DFT results

LAK run on TaVN2 (space group P-6), +1.5% uniaxial strain along [1-100], other dimensions held (remark: doubtful) finished: density of states within about 0.4 eV of the Fermi energy = 0.251 states/eV per atom
DFT-PBE run on YAlO₃ (space group Imma, no. 74), -0.75% uniaxial strain along [001] (remark: doubtful) finished: directional harmonic mean hole mass ⟨1/m_h*⟩⁻¹ = 1.033 m₀